compound  space group  case  method  electron affinity χ [eV]
HfZrO4  I-4m2  (100) surface, 6.0 Å film  HSE06@PBE  2.09
Rb3Bi  -  (0001) film, about 12 Å thick, with K for the outermost Rb  DFT-LDA  2.50